Task: estimate the transition-state theory on optB88-vdW//r2SCAN+rVV10 result for the reaction [C2H5S]* + Ru(EtCp)2 → EtCp* + [C2H5S]Ru(EtCp) (Ru(EtCp)2 = bis(ethylcyclopentadienyl)ruthenium) at a full inhibitor layer of ethanethiol (bound by EtSH → C2H5S* + ½ H2; 6.1 per nm²), less one molecule per cell, on clean Cu(111) (supercell area 1.48 nm², p_gas = 10 Pa) (remark: not checked against measurements; a lower path may exist; from a constrained structure, not a true saddle; with estimated vibrations).
Answer: log10 of the rate constant of the reaction from the adsorbed state in s⁻¹ (250 °C) -25.4

Q: What does ωB97M-V/C-PCM//B3LYP-D4 give for the cleavage of the B–O bond of [B(OH)₃-OSiH₃]⁻ (a cluster model for borosilicate glass) by HF₂⁻ in water (extra explicit H2O: 3, etchant: 1 mol/L, mechanism: dissociative) (remark: this method missed its lab check; the change with temperature is unreliable; continuum solvation is poor at so high a charge)?
A: The log10 of the Eyring rate per bond in s⁻¹ (80 °C, 1 mol/L of etchant) is 5.6.

Q: What does optB88-vdW//rev-vdW-DF2 give for the elementary step Al(CH₃)ClF* → Al(CH₃)F* + Cl* at the Al/Rh-terminated (110) surface of RhAl (remark: this method puts whole depositions too far uphill)?
A: The reaction energy (each species adsorbed separately) is 0.00 eV.

Task: estimate the DFT (r2SCAN) result for an O atom (bonded to 2 Ga and 1 Zn; 3.29 Å from the defect) at an O vacancy holding one H (charge -1; as H on metal; the missing O was bonded to 2 Ga and 1 Zn; nearest metals Ga at 1.9 Å, Zn at 2.5 Å, Ga at 2.9 Å, Ga at 3.1 Å and In at 3.6 Å) in am-InGaZnO₄ (remark: such values missed their lab check; a learned potential made the glass; metals trap two of the electrons, and in HSE06 such forms are almost never as stable as charge +1; includes a lasting rearrangement of the glass).
Answer: quadrupole coupling C_Q of ¹⁷O 6.30 MHz and field-gradient asymmetry η 0.40

Q: What does r2SCAN on r2SCAN+rVV10 geometries give for a surface O atom (bonded to 2 Ru, and to Si of the adsorbate; 0.6 Å above the adsorbate-free surface's top heavy atom) beside reacted SiH2Cl2 (split into ClHSi (on O and Ru), H (on Ru) and Cl (on Ru)) on 0.25 ML O(hcp)/Ru(0001)-(2×2) (coverage = 0.99/nm2) (remark: other products may be lower)?
A: The Bader charge of O (ground state) is -1.31 e and the Bader charge of O (with the core hole, counting its charge) is -0.87 e.

Q: What does ωB97M-V without VV10//ωB97X-D3(BJ) give for gaseous SnMe3(OSiMe3) (name: trimethyl(trimethylsiloxo)tin) (remark: not checked against measurements)?
A: The mean static electronic polarizability is 20.9 Å³.

Q: What does r2SCAN ΔSCF on r2SCAN+rVV10 geometries give for a C atom (bonded to 3 H and C; one of 4 alike) of intact adsorbed SiH3(NiPr2) on amorphous Al₂O₃ with a surface fluorine density of 7.2 nm⁻² (coverage = 0.90/nm2) (remark: its lab check passed, but had no case like this; one small patch, and a learned potential made the glass; the surface is metastable, as it has a lower form; a bond of the surface opens)?
A: The core-level C 1s binding energy (from the vacuum level of the adsorbate-free surface, calibrated to one measured line) is 291.19 eV.

Q: What does DFT (r2SCAN) give for N at the Cu(111)/Ta₂N(0001) coincidence interface (trigonal Ta₂N, Ta-terminated) (substitutional at the most loosely packed Cu site, 0.72 nm² per solute, 13:9 supercell matching, rotation 13.9°, in-plane strain in Ta₂N of -1.2% and -1.2%) (remark: not checked against measurements; an idealized interface, with no sites tried inside the Ta2N; the solute relaxes over 1 Å off that site)?
A: The segregation energy from an interstitial site in bulk Cu (negative if bound) is -2.23 eV.

Q: What does PBEsol ΔSCF on r2SCAN+rVV10 geometries give for a C atom (bonded to H, 2 C and Mg; C-C 1.41 to 1.42 Å, C-Mg 2.48 Å; one of 5 alike) of intact adsorbed MgCp2 on Mo(110) slab with a p(2×1) array of O adatoms in threefold-coordinated hollows (½ monolayer) (coverage = 0.89/nm2) (remark: its lab check passed, but had no case like this; partly dissociated, with a bond stretched by over 18%)?
A: The core-level C 1s binding energy (from the Fermi level, calibrated to one measured line) is 283.81 eV.

Q: What does DLPNO-CCSD(T)/CBS//B3LYP-D4 plus ωB97M-V/SMD solvation with no outer waters and a literature proton hydration energy give for the acid dissociation [HfCl(OH)(H₂O)₆]²⁺ ⇌ [HfCl(OH)₂(H₂O)₄]⁺ + H₂O + H⁺ in water (remark: the same calculation in ωB97M-V/SMD missed its lab check; the method's mean absolute error on like measurements is 4.4 log units)?
A: The pKa at 25 °C is -2.7.

Q: What does PBE0-D3(BJ)//ωB97X-D3(BJ) give for the gas-phase dissociation SnH3(SMe) → SnH2(SMe) + H (remark: not checked against measurements)?
A: The bond dissociation energy at 0 K is 2.95 eV.

Task: estimate the a collision-limit estimate on r2SCAN-D4//PBE0-D3(BJ) result for the gas-phase reaction BH2I → BHI + H (remark: not checked against measurements).
Answer: log10 of an upper bound on the high-pressure rate constant in s⁻¹ (200 °C) -28.5, log10 of an upper bound on the high-pressure rate constant in s⁻¹ (300 °C) -20.6 and log10 of an upper bound on the high-pressure rate constant in s⁻¹ (400 °C) -15.0

Task: estimate the PBEsol + Boltzmann transport with a constant mean free path result for LaCu₂Ge₂ [I4/mmm] (relaxed using the r2SCAN functional) (remark: not checked against measurements).
Answer: transverse orbital magnetoresistance Δρ/ρ (averaged over three axes, with field times mean free path at 100 T nm) 1.0 %, transverse orbital magnetoresistance Δρ/ρ (averaged over three axes, with field times mean free path at 1000 T nm) 29 %, longitudinal orbital magnetoresistance Δρ/ρ (averaged over three axes, with field times mean free path at 100 T nm) 0.60 % and longitudinal orbital magnetoresistance Δρ/ρ (averaged over three axes, with field times mean free path at 1000 T nm) 19 %

Q: What does DFT (r2SCAN) give for an extra lanthanum atom in organosilicate glass (SiCOH) in which every Si bears one methyl group (q = +1, average of the lowest-energy sites of the cells) (remark: this method missed its lab check; the glass is a bond-switching model)?
A: The distance from La to its nearest atom is 2.16 Å.

Q: What does LC-ωPBE-D3(BJ)/SMD//B3LYP-D4 give for the aqueous cleavage of the Si-O bond of Si(CH3)-O at a corner of the cage Si4O6, whose other corners bear H (a cluster model of a low-k organosilicate) by HF2⁻ (3 further explicit waters, etchant at 1 mol/L, associative path) (remark: this method missed its lab check; the change with temperature is unreliable)?
A: The log10 of the Eyring rate per bond in s⁻¹ (80 °C, 1 mol/L of etchant) is 3.3.

Q: What does scalar-relativistic LDA give for a two-atom system of uncharged B and N in free space (lowest electronic state found, relative to the separated-atom limit) (remark: not checked against measurements)?
A: The interaction energy (0.6 Å apart) is 64.38 eV, the interaction energy (0.7 Å apart) is 33.73 eV, the interaction energy (0.8 Å apart) is 15.19 eV, the interaction energy (0.9 Å apart) is 4.336 eV, the interaction energy (1 Å apart) is -1.624 eV and the interaction energy (1.1 Å apart) is -4.549 eV.

Q: What does r2SCAN + Boltzmann transport with electron-phonon scattering give for Cu₂Al₃ [P3̄m1] (remark: this method missed its lab check on Hall coefficients for a constant mean free path)?
A: The ordinary weak-field Hall coefficient at 295 K (negative if electron-like) (field along a) is 2.61 ×10⁻¹⁰ m³/C, the ordinary weak-field Hall coefficient at 295 K (negative if electron-like) (field along c) is 2.24 ×10⁻¹⁰ m³/C, the ordinary weak-field Hall coefficient at 295 K (negative if electron-like) (averaged over directions) is 2.48 ×10⁻¹⁰ m³/C and the phonon-limited Hall mobility at 295 K (from the means over directions) is 38 cm²/(V s).

Q: What does r2SCAN with HSE06 band edges give for vanadium substituting for Zr in Pb₂ZrTiO₆ [R3m] (remark: less sure for a partly filled d or f shell; the host's gap is unsure; this method missed its lab check)?
A: The transition level above valence band (+1/0) is 2.14 eV, the transition level below conduction band (+1/0) is 1.74 eV, the transition level above valence band (0/-1) is 2.48 eV, the transition level below conduction band (0/-1) is 1.40 eV, the transition level above valence band (-1/-2) is 2.90 eV and the transition level below conduction band (-1/-2) is 0.98 eV.

Task: estimate the optB86b-vdW on r2SCAN geometries result for Ru substituting for Ti (Ru_Ti) in TiSi₂ [Fddd] (Δμ_i ≤ 0 and vacancy E_f ≥ 0 as the only bounds on the rich limits, no limits from other compounds) (remark: not checked against measurements).
Answer: solution energy (Ti-rich, Ru from bulk Ru) 0.48 eV and solution energy (Si-rich, Ru from bulk Ru) -1.17 eV

Q: What does RPBE//r2SCAN+rVV10 give for the reaction Ga(CH3CN)* + 3 F* → Ga vacancy + GaF3(CH3CN)(g) at a top Ga atom (originally bonded to 3 F and 2 O) on fluorinated β-Ga2O3(010), with 11.6 F per nm² (1.37 nm² cell) (remark: not checked against measurements; the surface is metastable, as it has a lower form)?
A: The desorption energy of the etch product is 2.07 eV.

Task: estimate the DFT (r2SCAN) result for Pca2₁ ZrO₂ with Si on 6.25% of cation sites, the dopants filling neighbouring cation planes one after another along b (σ = 0, Zr₃₀Si₂O₆₄ simulation cell, monodomain, direction 1 = longest axis, direction 3 = +P defined from the fluorite structure) (remark: not checked against measurements).
Answer: elastic constant C11 287 GPa, elastic constant C22 357 GPa, elastic constant C33 367 GPa, elastic constant C23 131 GPa, elastic constant C13 93 GPa and elastic constant C12 114 GPa

Task: estimate the PBEsol on HSE06 geometries result for Cu substituting for Ti (Cu_Ti) in tetragonal SrTiO₃ [I4/mcm] (charge -1, spin 1, about C1 symmetry, nucleus: Ti with 6 O at 1.91 to 2.01 Å, 3.9 Å from the atom with the most spin, mean of 3 alike) (remark: some of the distortion may be the host's own).
Answer: net spin on the atom (in its Voronoi cell) 0.016 electrons

Q: What does transition-state theory on rev-vdW-DF2//r2SCAN+rVV10 give for the reaction O-H* + Hf(OiPr)4 → O-Hf(OiPr)3* + iPrOH (Hf(OiPr)4 = tetraisopropoxohafnium) on amorphous Ta₂O₅ with 4.7×10¹⁴ OH/cm² (supercell area 1.27 nm², p_gas = 10 Pa) (remark: not checked against measurements; an upper limit; one patch of a glass that a learned potential made; the path is probably at a poor site; the slab has a lower form)?
A: The Arrhenius activation energy of desorption of the gaseous product (250 °C) is 0.45 eV and the log10 of the rate constant of desorption of the gaseous product in s⁻¹ (250 °C) is 12.8.

Q: What does detailed balance with unit sticking on optB88-vdW//rev-vdW-DF2 give for CH₃OH(ads) on TiN(100) with N/Ti termination (remark: the same calculation in rev-vdW-DF2 missed its lab check on binding energies)?
A: The log10 of the desorption rate constant in s⁻¹ (200 °C) is 8.6, the log10 of the desorption rate constant in s⁻¹ (300 °C) is 9.8 and the log10 of the desorption rate constant in s⁻¹ (400 °C) is 10.7.